Simulation summary

Calculations on Li interstitial at the C core of the vacancy-type Frank partial in CSi (space group No. 186) (4H polytype, Burgers vector 1/4[0001], line along ⟨11-20⟩, fault plane (0001), lowest core structure found, one defect per 12.3 Å of line) with DFT-r2SCAN (remark: not checked against measurements) yield a +1/0 charge-state transition energy at the dislocation core, referenced to the bulk valence band edge of 0.85 eV.